First-principles data

1. stepped 4H-SiC(0001) surface with bilayer steps, H-terminated except at the reaction site, reaction F* + H* → HF(g) (recombinative desorption) at two neighbouring atoms of a step's edge (C-F and C-H), 2.62 nm² cell: r2SCAN+rVV10 (remark: other bonds change too; the surface rearranged as it relaxed) d(F–H) at the TS (bond formed) 1.23 Å, R(C-H) in the transition-state geometry, bond broken 1.32 Å, R(C-F) in the transition-state geometry, bond broken 2.84 Å, ν_i(TS), lower bound 1421 cm⁻¹
2. otherwise H-covered Si(110), reaction F* + H* → HF(g) (recombinative desorption) at two bonded surface atoms (Ge-F and Ge-H), 1.25 nm² cell: r2SCAN+rVV10 d(F–H) at the TS (bond formed) 1.24 Å, R(Ge-H) in the transition-state geometry, bond broken 1.81 Å, R(Ge-F) in the transition-state geometry, bond broken 2.02 Å, ν_i(TS), lower bound 1136 cm⁻¹
3. otherwise H-covered Si(110), reaction F* + H* → HF(g) (recombinative desorption) at two bonded surface atoms (Si-F and Si-H), 1.25 nm² cell: r2SCAN+rVV10 d(F–H) at the TS (bond formed) 1.06 Å, R(Si-H) in the transition-state geometry, bond broken 2.04 Å, R(Si-F) in the transition-state geometry, bond broken 1.97 Å, ν_i(TS), lower bound 386 cm⁻¹